Q: What does rev-vdW-DF2//r²SCAN+rVV10 give for Ru(EtCp)2 adsorbed on bare AlN(10-10) (undissociated, 0.59 molecules/nm²) (remark: not checked against measurements; partly dissociated, with a bond stretched by over 18%)?
A: The electronic adsorption energy ΔE_ads, exothermic negative is -1.47 eV.

Task: estimate the vdW-DF2 result for atomic Cl adsorbed on bare W(110) (coverage 0.88 per nm²) (remark: the same calculation in r2SCAN+rVV10 missed its lab check).
Answer: electronic adsorption energy ΔE_ads, exothermic negative -3.65 eV and adsorption energy relative to ½ Cl2 -2.52 eV

Task: estimate the rev-vdW-DF2 result for the CF4/cubic TaN(100) adsorption system (bare surface, distorted) (undissociated, 0.65 molecules/nm²) (remark: the same calculation in r2SCAN+rVV10 missed its lab check; the program warned about an electronic state; the thin slab distorts; the surface is metastable, as it has a lower form; at best metastable, as a reacted form is lower in r2SCAN+rVV10).
Answer: electronic adsorption energy ΔE_ads, exothermic negative -0.18 eV

Task: estimate the vdW-DF2 result for HCOOH adsorbed on bare Ru(0001) (coverage 0.99 per nm², intact) (remark: the same calculation in r2SCAN+rVV10 missed its lab check; at best metastable, as a reacted form is lower in r2SCAN+rVV10).
Answer: electronic adsorption energy ΔE_ads, exothermic negative -0.59 eV

Q: What does rev-vdW-DF2 give for TiI4 adsorbed on Si-terminated C54-TiSi2(111) precovered with 8.8 Si per nm² (1.36 nm² cell) (remark: this method missed its lab check on clean surfaces)?
A: The adsorbate binding energy (negative = attractive) is -0.93 eV.

Task: estimate the rev-vdW-DF2//r²SCAN+rVV10 result for SiMe2(NMe2)2 adsorbed on fluorinated wurtzite ZnO(10-10), with 11.9 F per nm² (coverage 0.75 per nm², intact) (remark: not checked against measurements; the surface is metastable, as it has a lower form; a bond of the surface opens).
Answer: electronic adsorption energy ΔE_ads, exothermic negative -1.51 eV

Task: estimate the HSE06-D3//r²SCAN+rVV10 result for dicobalt hexacarbonyl tert-butylacetylene adsorbed on Si(100)-(2×1), with one H on each dimer atom (undissociated, 0.42 molecules/nm²) (remark: not checked against measurements).
Answer: electronic adsorption energy ΔE_ads, exothermic negative -0.73 eV

Q: What does ωB97M-V//r²SCAN+rVV10 give for B2H6 over fluorinated m-HfO2(001) (7.6 F_br per nm²) (undissociated, 0.95 molecules/nm²) (remark: not checked against measurements; one of several forms of this termination; the surface is metastable, as it has a lower form; at best metastable, as a reacted form is lower in r2SCAN+rVV10)?
A: The electronic adsorption energy ΔE_ads, exothermic negative is -0.55 eV.

Task: estimate the r²SCAN+rVV10 result for InCl3 adsorbed on fluorinated bixbyite In2O3(111), with 10.1 F per nm² (coverage 0.56 per nm², intact) (remark: not checked against measurements; one of several forms of this termination; counts from the monomer, though the vapour can be largely dimers; a bond of the surface opens).
Answer: electronic adsorption energy ΔE_ads, exothermic negative -2.47 eV

Q: What does HSE06-D3//r²SCAN+rVV10 give for SiMe3(OMe) adsorbed on 4H-SiC(0001), with one OH on each top Si atom (undissociated, 1.02 molecules/nm²) (remark: not checked against measurements; an idealized termination)?
A: The electronic adsorption energy ΔE_ads, exothermic negative is -0.55 eV.

Q: What does rev-vdW-DF2//r²SCAN+rVV10 give for Hf(OEt)4 adsorbed on amorphous Si3N4 with 4.3 NH2 and 4.3 NH per nm² (coverage 0.43 per nm², intact) (remark: not checked against measurements; one small patch, and a learned potential made the glass; counts from the monomer, though the vapour can be largely dimers; the surface is metastable, as it has a lower form)?
A: The electronic adsorption energy ΔE_ads, exothermic negative is -1.92 eV.

Task: estimate the r²SCAN+rVV10//rev-vdW-DF2 result for Co(CO)4 adsorbed on the CO-precovered Si-terminated CoSi2(111) surface (3.6 CO/nm²) (periodic surface cell of 1.12 square nanometres) (remark: the same calculation in rev-vdW-DF2 missed its lab check on clean surfaces).
Answer: adsorbate binding energy (negative = attractive) -1.88 eV and E_ads − E_ads(clean surface), positive if weaker 0.19 eV

Q: What does rev-vdW-DF2 give for C2H2 on Rh(111) with 15.9 preadsorbed Si atoms per nm² (periodic surface cell of 1.01 square nanometres) (remark: this method missed its lab check on clean surfaces)?
A: The adsorbate binding energy (negative = attractive) is -2.05 eV and the E_ads − E_ads(clean surface), positive if weaker is 0.80 eV.

Q: What does vdW-DF2 give for H2Se(ads) on clean Cu(111) (undissociated, 1.14 molecules/nm²) (remark: the same calculation in r2SCAN+rVV10 missed its lab check)?
A: The electronic adsorption energy ΔE_ads, exothermic negative is -0.30 eV.

Q: What does RPBE-D3//r²SCAN+rVV10 give for SiH4 adsorbed on fluorinated hexagonal La2O3(0001), with 15.0 F per nm² (undissociated, 0.83 molecules/nm²) (remark: not checked against measurements; one of several forms of this termination; the surface is metastable, as it has a lower form)?
A: The electronic adsorption energy ΔE_ads, exothermic negative is -0.23 eV.

Task: estimate the vdW-DF2 result for bare TiC(100) with adsorbed AlMe2Cl (undissociated, 0.82 molecules/nm²) (remark: the same calculation in r2SCAN+rVV10 missed its lab check; counts from the monomer, though the vapour can be largely dimers).
Answer: electronic adsorption energy ΔE_ads, exothermic negative -1.33 eV

Task: estimate the HSE06-D3//r²SCAN+rVV10 result for CH4 adsorbed on bare bixbyite Y2O3(111) (coverage 0.52 per nm², intact).
Answer: electronic adsorption energy ΔE_ads, exothermic negative -0.37 eV

Task: estimate the r²SCAN+rVV10 result for SiMe3(NMe2) adsorbed on α-cristobalite SiO2(101) with 2.4 OSiMe3 and 2.4 OH per nm² (undissociated, 0.61 molecules/nm²) (remark: not checked against measurements; one of several forms of this termination).
Answer: electronic adsorption energy ΔE_ads, exothermic negative -0.59 eV

Task: estimate the RPBE-D3//r²SCAN+rVV10 result for Mn(MeCp)(CO)3 adsorbed on hydroxylated α-Al2O3(0001), with 15.3 bridging OH per nm² (undissociated, 0.73 molecules/nm²) (remark: not checked against measurements).
Answer: electronic adsorption energy ΔE_ads, exothermic negative -0.86 eV

Task: estimate the rev-vdW-DF2//r²SCAN+rVV10 result for H2S adsorbed on hydroxylated MgO(111), with 13.1 bridging OH per nm² (undissociated, 1.09 molecules/nm²) (remark: not checked against measurements).
Answer: electronic adsorption energy ΔE_ads, exothermic negative -0.31 eV

Q: What does r²SCAN+rVV10 give for WF6 on Si0.5Ge0.5(100) whose Si–Ge dimers carry OH on Si and H on Ge, alternating sides along the row (undissociated, 0.82 molecules/nm²) (remark: not checked against measurements; one random arrangement of the alloy)?
A: The electronic adsorption energy ΔE_ads, exothermic negative is -0.65 eV.

Task: estimate the r²SCAN+rVV10 result for the H2 adsorption complex on fully NH-terminated TiN(111), the NH sitting in the following N layer positions (undissociated, 1.08 molecules/nm²) (remark: not checked against measurements; an idealized termination).
Answer: electronic adsorption energy ΔE_ads, exothermic negative -0.06 eV

Task: estimate the vdW-DF2 result for SiF4(ads) on clean Ni(111) (undissociated, 1.20 molecules/nm²) (remark: the same calculation in r2SCAN+rVV10 missed its lab check).
Answer: electronic adsorption energy ΔE_ads, exothermic negative -0.22 eV

Q: What does RPBE//rev-vdW-DF2 give for CpH adsorbed on Si-terminated Mo3Si(110) (remark: the same calculation in rev-vdW-DF2 missed its lab check)?
A: The adsorbate binding energy (negative = attractive) is -0.08 eV and the formation energy ΔEf with respect to gaseous CH4 and H2 is 6.42 eV.